First-principles data

formula  symmetry  functional  result
tetragonal Ta₈Fe  I4/mmm  r²SCAN  ρλ along the worst axis 16.8 ×10⁻¹⁶ Ω m²
tetragonal Ti₂AuIn  P4/mmm  r²SCAN  ρλ along the worst axis 19.0 ×10⁻¹⁶ Ω m²; transport spin polarization P_t -18 %
tetragonal CaRuAl₄Si₂  P4/mmm  r²SCAN  ρλ along the worst axis 21.7 ×10⁻¹⁶ Ω m²
monoclinic MgHfPd₃  Cm  r²SCAN  ρλ along the worst axis 14.2 ×10⁻¹⁶ Ω m²
tetragonal FeRhPt₂  P4/mmm  r²SCAN  ρλ along the worst axis 14.6 ×10⁻¹⁶ Ω m²; transport spin polarization P_t 24 %
tetragonal Cu₃Al  I4/mmm  r²SCAN  ρλ along the worst axis 7.34 ×10⁻¹⁶ Ω m²
trigonal Sr₆RhAg  P-31c  r²SCAN  ρλ along the worst axis 58.3 ×10⁻¹⁶ Ω m²
tetragonal La₁₂In₃Bi  P4/mmm  r²SCAN  ρλ along the worst axis 22.9 ×10⁻¹⁶ Ω m²; transport spin polarization P_t 8 %
orthorhombic Pd₅AgAu₆  Cmmm  r²SCAN  ρλ along the worst axis 17.6 ×10⁻¹⁶ Ω m²
orthorhombic La₃Pd₄Ge₄  Immm  r²SCAN  ρλ along the worst axis 32.2 ×10⁻¹⁶ Ω m²
orthorhombic Ba₂PdGe₃  Fmmm  r²SCAN  ρλ along the worst axis 67.7 ×10⁻¹⁶ Ω m²
tetragonal Ta₃Mo₄Cr  P4/mmm  r²SCAN  ρλ along the worst axis 11.7 ×10⁻¹⁶ Ω m²
monoclinic Ba₂Al₂Ge₂P  C2/m  r²SCAN  ρλ along the worst axis 47.7 ×10⁻¹⁶ Ω m²
orthorhombic In₅Sn₇  Pmm2  r²SCAN  ρλ along the worst axis 12.7 ×10⁻¹⁶ Ω m²
Ba2NiCu2  R-3m  r²SCAN+rVV10  ρλ along the worst axis 26.1 ×10⁻¹⁶ Ω m²
monoclinic HfZrC  C2/m  r²SCAN  ρλ along the worst axis 21.2 ×10⁻¹⁶ Ω m²
Sc2ZrZn  P4/mmm  r²SCAN  ρλ along the worst axis 23.5 ×10⁻¹⁶ Ω m²
Y3CSe2  Immm  r²SCAN  ρλ along the worst axis 31.2 ×10⁻¹⁶ Ω m²
tetragonal CaAg₂Al₂  I4/mmm  r²SCAN  ρλ along the worst axis 14.1 ×10⁻¹⁶ Ω m²
orthorhombic BaSr₃Pd  Cmmm  r²SCAN+rVV10  ρλ along the worst axis 64.4 ×10⁻¹⁶ Ω m²
Zr4Nb2C3S3  C2/c  r²SCAN  ρλ along the worst axis 43.4 ×10⁻¹⁶ Ω m²
monoclinic Hf₃Ni₂Pd₂As₄  Pm  r²SCAN  ρλ along the worst axis 242 ×10⁻¹⁶ Ω m²
Ba3IrC4  C2/m  r²SCAN  ρλ along the worst axis 48.4 ×10⁻¹⁶ Ω m²
monoclinic AgTi₂S₄  C2/m  r²SCAN  ρλ along the worst axis 67.6 ×10⁻¹⁶ Ω m²; transport spin polarization P_t 33 %
orthorhombic Y₂ZnGa₃  Fmmm  r²SCAN  ρλ along the worst axis 19.5 ×10⁻¹⁶ Ω m²
Ti2NbMo3  Cmmm  r²SCAN  ρλ along the worst axis 7.31 ×10⁻¹⁶ Ω m²
LaRhPdSbAs  P4/nmm  r²SCAN  ρλ along the worst axis 22.5 ×10⁻¹⁶ Ω m²
monoclinic Ge₂SbSe₃  P2₁/m  r²SCAN+rVV10  ρλ along the worst axis 282 ×10⁻¹⁶ Ω m²
hexagonal BaSrGa₂Ge₂  P6₃/mmc  r²SCAN  ρλ along the worst axis 25.2 ×10⁻¹⁶ Ω m²
BaPt4Ga2  P42/mnm  r²SCAN  ρλ along the worst axis 25.7 ×10⁻¹⁶ Ω m²
tetragonal UAsS  P4/nmm  r²SCAN  ρλ along the worst axis 229 ×10⁻¹⁶ Ω m²; transport spin polarization P_t -82 %
V2Ni9Pt  P4/mmm  r²SCAN  ρλ along the worst axis 44.5 ×10⁻¹⁶ Ω m²